Relaxed structures from a DFT study of the reaction InMe3 → InMe2* + Me* (dissociative adsorption) on bare Al(111)

They can include metastable forms and reference structures, such as a clean host or a free molecule. Learned potentials proposed many of the starting structures, and made any amorphous part.

A slab (Al64C3H9In), relaxed in r2SCAN+rVV10 with the first 32 atoms held:
77
Lattice="11.281 0 0 -5.6405 9.7696 0 0 0 25" pbc="T T F"
Al 0 1.628 6
Al 2.82 1.628 6
Al 5.641 1.628 6
Al 8.461 1.628 6
Al -1.41 4.071 6
Al 1.41 4.071 6
Al 4.23 4.071 6
Al 7.051 4.071 6
Al -2.82 6.513 6
Al 0 6.513 6
Al 2.82 6.513 6
Al 5.641 6.513 6
Al -4.23 8.956 6
Al -1.41 8.956 6
Al 1.41 8.956 6
Al 4.23 8.956 6
Al 1.41 0.814 8.303
Al 4.23 0.814 8.303
Al 7.051 0.814 8.303
Al 9.871 0.814 8.303
Al 0 3.257 8.303
Al 2.82 3.257 8.303
Al 5.64 3.257 8.303
Al 8.461 3.257 8.303
Al -1.41 5.699 8.303
Al 1.41 5.699 8.303
Al 4.23 5.699 8.303
Al 7.051 5.699 8.303
Al -2.82 8.141 8.303
Al 0 8.141 8.303
Al 2.82 8.141 8.303
Al 5.641 8.141 8.303
Al 0.005 0.004 10.6
Al 2.815 0.003 10.599
Al 5.642 0 10.581
Al -1.408 2.441 10.573
Al 1.411 2.436 10.6
Al 4.228 2.441 10.573
Al 7.051 2.443 10.582
Al -2.821 4.884 10.582
Al 0 4.886 10.581
Al 2.819 4.886 10.582
Al 5.641 4.885 10.582
Al -4.23 7.33 10.574
Al -1.409 7.327 10.582
Al 1.41 7.327 10.585
Al 4.23 7.327 10.581
Al 2.82 9.769 10.582
Al -0.008 1.632 12.923
Al 2.827 1.633 12.923
Al 5.647 1.629 12.884
Al 8.458 1.628 12.888
Al -1.413 4.076 12.885
Al 1.407 4.078 12.89
Al 4.23 4.072 12.888
Al 7.05 4.07 12.899
Al -2.819 6.511 12.889
Al -0.001 6.514 12.903
Al 2.82 6.512 12.903
Al 5.637 6.506 12.885
Al -4.229 8.945 12.922
Al 4.226 8.949 12.89
Al -1.4 8.954 12.889
Al 1.413 8.956 12.902
In 1.413 0.812 15.669
H 4.181 1.281 15.842
H -0.369 2.983 15.847
H 9.967 1.474 15.893
H 3.341 2.85 15.913
H -3.439 7.891 15.913
H 6.064 7.958 15.859
C 3.303 1.805 16.221
C -0.391 1.957 16.215
C -4.318 8.452 16.228
H 3.323 1.763 17.314
H -0.375 1.982 17.309
H -4.354 8.457 17.322

A slab (Al64C3H9In), relaxed in r2SCAN+rVV10 with the first 32 atoms held:
77
Lattice="11.281 0 0 -5.6405 9.7696 0 0 0 25" pbc="T T F"
Al 0 1.628 6
Al 2.82 1.628 6
Al 5.641 1.628 6
Al 8.461 1.628 6
Al -1.41 4.071 6
Al 1.41 4.071 6
Al 4.23 4.071 6
Al 7.051 4.071 6
Al -2.82 6.513 6
Al 0 6.513 6
Al 2.82 6.513 6
Al 5.641 6.513 6
Al -4.23 8.956 6
Al -1.41 8.956 6
Al 1.41 8.956 6
Al 4.23 8.956 6
Al 1.41 0.814 8.303
Al 4.23 0.814 8.303
Al 7.051 0.814 8.303
Al 9.871 0.814 8.303
Al 0 3.257 8.303
Al 2.82 3.257 8.303
Al 5.64 3.257 8.303
Al 8.461 3.257 8.303
Al -1.41 5.699 8.303
Al 1.41 5.699 8.303
Al 4.23 5.699 8.303
Al 7.051 5.699 8.303
Al -2.82 8.141 8.303
Al 0 8.141 8.303
Al 2.82 8.141 8.303
Al 5.641 8.141 8.303
Al 0.001 0.002 10.579
Al 2.819 0.002 10.58
Al 5.64 0 10.58
Al 8.461 0 10.58
Al -1.408 2.442 10.579
Al 1.41 2.442 10.606
Al 4.228 2.442 10.579
Al 7.051 2.446 10.584
Al 0.001 4.883 10.58
Al 2.819 4.883 10.579
Al 5.643 4.886 10.586
Al 8.459 4.886 10.586
Al -1.413 7.326 10.584
Al 1.41 7.327 10.58
Al 4.233 7.325 10.584
Al 7.05 7.325 10.586
Al 0.003 1.631 12.922
Al 2.817 1.63 12.923
Al 5.644 1.629 12.889
Al 8.459 1.629 12.89
Al -1.415 4.075 12.884
Al 1.41 4.067 12.922
Al 4.236 4.073 12.884
Al 7.051 4.07 12.904
Al -2.82 6.515 12.904
Al -0.002 6.516 12.89
Al 2.821 6.515 12.89
Al 5.639 6.513 12.904
Al -4.231 8.949 12.884
Al -1.409 8.954 12.89
Al 1.41 8.956 12.897
Al 4.229 8.953 12.89
In 1.411 2.448 15.744
H 3.174 0.269 15.899
H 10.746 0.422 15.887
H 4.137 1.766 15.881
H 9.923 2 15.888
H 0.634 5.148 15.885
H 2.412 5.067 15.895
C 3.221 1.301 16.248
C -0.487 1.45 16.246
C 1.498 4.589 16.248
H 3.254 1.294 17.342
H -0.515 1.435 17.34
H 1.493 4.621 17.342

A slab (Al64C3H9In), relaxed in r2SCAN+rVV10 with the first 32 atoms held:
77
Lattice="11.281 0 0 -5.6405 9.7696 0 0 0 25" pbc="T T F"
Al 0 1.628 6
Al 2.82 1.628 6
Al 5.64 1.628 6
Al 8.461 1.628 6
Al -1.41 4.071 6
Al 1.41 4.071 6
Al 4.23 4.071 6
Al 7.051 4.071 6
Al -2.82 6.513 6
Al 0 6.513 6
Al 2.82 6.513 6
Al 5.64 6.513 6
Al -4.23 8.956 6
Al -1.41 8.956 6
Al 1.41 8.956 6
Al 4.23 8.956 6
Al 1.41 0.814 8.303
Al 4.23 0.814 8.303
Al 7.051 0.814 8.303
Al 9.871 0.814 8.303
Al 0 3.257 8.303
Al 2.82 3.257 8.303
Al 5.64 3.257 8.303
Al 8.461 3.257 8.303
Al -1.41 5.699 8.303
Al 1.41 5.699 8.303
Al 4.23 5.699 8.303
Al 7.051 5.699 8.303
Al -2.82 8.141 8.303
Al 0 8.141 8.303
Al 2.82 8.141 8.303
Al 5.64 8.141 8.303
Al 2.82 0.002 10.573
Al 5.641 0 10.582
Al 8.46 0 10.585
Al 11.28 0 10.582
Al -1.411 2.442 10.582
Al 1.415 2.446 10.6
Al 4.225 2.445 10.599
Al 7.051 2.442 10.581
Al -2.82 4.885 10.581
Al 0.002 4.884 10.573
Al 2.82 4.879 10.6
Al 5.638 4.884 10.573
Al -4.23 7.327 10.581
Al -1.411 7.327 10.582
Al 1.41 7.329 10.582
Al 4.23 7.329 10.582
Al -0.007 1.624 12.888
Al 2.818 1.621 12.918
Al 5.647 1.623 12.888
Al 8.461 1.628 12.902
Al -1.413 4.07 12.886
Al 1.403 4.077 12.926
Al 4.237 4.077 12.917
Al 7.055 4.069 12.885
Al -2.819 6.511 12.898
Al -0.001 6.516 12.886
Al 2.821 6.523 12.888
Al 5.644 6.517 12.885
Al -4.232 8.952 12.885
Al -1.409 8.951 12.886
Al 1.409 8.956 12.903
Al 4.231 8.956 12.902
In 2.818 3.26 15.629
H 0.064 3.814 15.848
H 5.568 3.84 15.848
H 4.664 5.375 15.849
H 1.936 0.594 15.851
H 3.717 0.599 15.852
H 0.952 5.358 15.852
C 2.825 1.125 16.193
C 0.966 4.321 16.19
C 4.661 4.339 16.19
H 2.824 1.132 17.287
H 0.973 4.314 17.285
H 4.656 4.335 17.285

A slab (Al64C3H9In), relaxed in r2SCAN+rVV10 with the first 32 atoms held:
77
Lattice="11.281 0 0 -5.6405 9.7696 0 0 0 25" pbc="T T F"
Al 0 1.628 6
Al 2.82 1.628 6
Al 5.641 1.628 6
Al 8.461 1.628 6
Al -1.41 4.071 6
Al 1.41 4.071 6
Al 4.23 4.071 6
Al 7.051 4.071 6
Al -2.82 6.513 6
Al 0 6.513 6
Al 2.82 6.513 6
Al 5.641 6.513 6
Al -4.23 8.956 6
Al -1.41 8.956 6
Al 1.41 8.956 6
Al 4.23 8.956 6
Al 1.41 0.814 8.303
Al 4.23 0.814 8.303
Al 7.051 0.814 8.303
Al 9.871 0.814 8.303
Al 0 3.257 8.303
Al 2.82 3.257 8.303
Al 5.64 3.257 8.303
Al 8.461 3.257 8.303
Al -1.41 5.699 8.303
Al 1.41 5.699 8.303
Al 4.23 5.699 8.303
Al 7.051 5.699 8.303
Al -2.82 8.141 8.303
Al 0 8.141 8.303
Al 2.82 8.141 8.303
Al 5.641 8.141 8.303
Al 0.005 0.001 10.574
Al 2.829 0.001 10.609
Al 4.231 2.432 10.592
Al 7.051 2.439 10.566
Al 9.866 2.442 10.573
Al 1.405 2.481 10.605
Al -2.817 4.889 10.581
Al 0.031 4.87 10.609
Al 2.792 4.867 10.601
Al 5.643 4.889 10.576
Al -4.224 7.327 10.578
Al -1.41 7.324 10.581
Al 1.413 7.331 10.574
Al 4.239 7.326 10.576
Al -0.006 9.767 10.604
Al 2.819 9.767 10.58
Al -0.029 1.627 12.862
Al 5.666 1.628 12.883
Al 8.452 1.622 12.886
Al 2.778 1.66 12.876
Al -1.427 4.065 12.87
Al 4.231 4.069 12.856
Al 7.047 4.069 12.884
Al -2.829 6.511 12.897
Al 0.011 6.509 12.866
Al 2.817 6.513 12.864
Al 5.647 6.514 12.886
Al -1.394 8.918 12.925
Al -4.239 8.95 12.875
Al 1.414 8.958 12.906
Al 4.23 8.954 12.884
Al 1.394 4.086 13.437
In 4.124 0.853 15.323
C 1.405 4.054 15.443
H 1.241 3.04 15.819
H 2.364 4.41 15.832
H 0.618 4.695 15.852
H 6.546 1.955 16.104
H -3.152 8.518 16.069
H 5.284 3.2 16.166
C 5.516 2.159 16.397
C -2.938 9.482 16.529
H 1.778 0.286 16.604
H 5.394 1.985 17.467
H -2.523 9.333 17.526

A slab (Al64C3H9In), relaxed in r2SCAN+rVV10 with the first 32 atoms held:
77
Lattice="11.281 0 0 -5.6405 9.7696 0 0 0 25" pbc="T T F"
Al 0 1.628 6
Al 2.82 1.628 6
Al 5.641 1.628 6
Al 8.461 1.628 6
Al -1.41 4.071 6
Al 1.41 4.071 6
Al 4.23 4.071 6
Al 7.051 4.071 6
Al -2.82 6.513 6
Al 0 6.513 6
Al 2.82 6.513 6
Al 5.641 6.513 6
Al -4.23 8.956 6
Al -1.41 8.956 6
Al 1.41 8.956 6
Al 4.23 8.956 6
Al 1.41 0.814 8.303
Al 4.23 0.814 8.303
Al 7.051 0.814 8.303
Al 9.871 0.814 8.303
Al 0 3.257 8.303
Al 2.82 3.257 8.303
Al 5.64 3.257 8.303
Al 8.461 3.257 8.303
Al -1.41 5.699 8.303
Al 1.41 5.699 8.303
Al 4.23 5.699 8.303
Al 7.051 5.699 8.303
Al -2.82 8.141 8.303
Al 0 8.141 8.303
Al 2.82 8.141 8.303
Al 5.641 8.141 8.303
Al 0.004 0 10.579
Al 2.821 0.005 10.603
Al 5.639 0.007 10.6
Al 8.46 0 10.579
Al 4.232 2.428 10.606
Al 7.055 2.441 10.578
Al 9.867 2.439 10.573
Al 1.406 2.474 10.615
Al -2.818 4.889 10.578
Al 0.029 4.867 10.606
Al 2.789 4.865 10.598
Al 5.644 4.885 10.576
Al -4.23 7.327 10.579
Al -1.413 7.325 10.565
Al 1.411 7.332 10.571
Al 4.236 7.323 10.577
Al 4.226 4.073 12.848
Al -0.024 1.629 12.868
Al 2.781 1.639 12.911
Al 5.693 1.637 12.913
Al 8.47 1.628 12.893
Al -1.42 4.076 12.861
Al 7.056 4.081 12.891
Al -2.827 6.518 12.884
Al 0.008 6.521 12.857
Al 2.816 6.519 12.859
Al 5.644 6.513 12.887
Al -4.238 8.949 12.888
Al -1.402 8.93 12.874
Al 1.414 8.965 12.902
Al 4.228 8.957 12.886
Al 1.399 4.088 13.431
In 4.249 0.894 15.326
C 1.36 4.099 15.435
H 1.341 3.079 15.833
H 0.472 4.621 15.803
H 2.241 4.601 15.842
H 4.62 3.562 15.968
H -2.61 8.272 16.025
H -0.854 8.113 16.218
C -1.71 8.77 16.384
C 4.649 2.649 16.56
H 5.642 2.534 16.999
H 3.906 2.701 17.357
H -1.805 8.983 17.449

A slab (Al64C3H9In), relaxed in r2SCAN+rVV10 with the first 32 atoms held:
77
Lattice="11.281 0 0 -5.6405 9.7696 0 0 0 25" pbc="T T F"
Al 0 1.628 6
Al 2.82 1.628 6
Al 5.641 1.628 6
Al 8.461 1.628 6
Al -1.41 4.071 6
Al 1.41 4.071 6
Al 4.23 4.071 6
Al 7.051 4.071 6
Al -2.82 6.513 6
Al 0 6.513 6
Al 2.82 6.513 6
Al 5.641 6.513 6
Al -4.23 8.956 6
Al -1.41 8.956 6
Al 1.41 8.956 6
Al 4.23 8.956 6
Al 1.41 0.814 8.303
Al 4.23 0.814 8.303
Al 7.051 0.814 8.303
Al 9.871 0.814 8.303
Al 0 3.257 8.303
Al 2.82 3.257 8.303
Al 5.64 3.257 8.303
Al 8.461 3.257 8.303
Al -1.41 5.699 8.303
Al 1.41 5.699 8.303
Al 4.23 5.699 8.303
Al 7.051 5.699 8.303
Al -2.82 8.141 8.303
Al 0 8.141 8.303
Al 2.82 8.141 8.303
Al 5.641 8.141 8.303
Al 2.822 0.037 10.598
Al 5.655 0.008 10.607
Al 8.455 -0.001 10.6
Al -1.411 2.446 10.565
Al 1.439 2.426 10.607
Al 4.201 2.43 10.613
Al 7.047 2.44 10.604
Al -2.821 4.885 10.58
Al -0.004 4.881 10.578
Al 2.819 4.889 10.572
Al 5.642 4.881 10.578
Al -4.224 7.325 10.577
Al -1.409 7.325 10.576
Al 1.413 7.324 10.579
Al 4.23 7.328 10.579
Al 5.638 9.766 10.571
Al -0.005 1.617 12.858
Al 8.485 1.635 12.875
Al 5.615 1.658 12.914
Al -1.422 4.076 12.885
Al 1.395 4.076 12.861
Al 4.213 4.091 12.865
Al 7.049 4.079 12.892
Al -2.821 6.511 12.888
Al -0.009 6.506 12.891
Al 2.826 6.506 12.892
Al 5.639 6.514 12.886
Al 1.43 8.904 12.912
Al 4.226 8.946 12.9
Al -4.235 8.959 12.86
Al -1.413 8.961 12.852
Al 2.8 1.631 13.435
In 7.038 0.737 15.329
C 2.763 1.668 15.439
H 3.675 2.122 15.836
H 1.91 2.249 15.802
H 2.685 0.658 15.851
H 8.601 2.919 16.022
H -0.801 8.953 15.977
H 9.55 1.434 16.217
C 8.574 1.892 16.383
C 0.021 9.354 16.569
H 0.579 8.531 17.018
H 5.268 0.228 17.356
H 8.343 1.881 17.449
